With r2SCAN, we obtain for Ti₅Si₂C₃ MAX phase a ΔH_f of -0.90 eV/atom.